Within PET-MAD-S 1.6 (machine-learned potential), hexagonal Cu1 Sb1 Sr1 [P63/mmc, hexagonal] (+3% biaxial strain in (0001), no Poisson relaxation) is found to have an E(ε) − E(0) of 19.46 meV per atom and an avg. in-plane stress (+ = tension) of 3.743 GPa.
monoclinic Ba2 O9 Sr1 Ti3 [Cm, monoclinic] (biaxially strained by +1% in the (001) plane) was studied in rigid-ion Morse (force field) (remark: doubtful), where its E(ε) − E(0) equals 2.894 meV per atom and its avg. in-plane stress (+ = tension) equals 3.618 GPa.
Within PBEsol, rhombohedral ordered In0.5Ga0.5P0.5As0.5 [R3m, rhombohedral] (biaxially strained by -1% in the (0001) plane) is found to have an E(ε) − E(0) of 2.161 meV per atom and an avg. in-plane stress (+ = tension) of -1.403 GPa.
Within PET-OMAD-S (machine-learned potential), orthorhombic O5 Ta2 [Cmmm, orthorhombic] (biaxially strained by +2% in the (100) plane) is found to have an E(ε) − E(0) of 15.73 meV per atom and an avg. in-plane stress (+ = tension) of 8.909 GPa.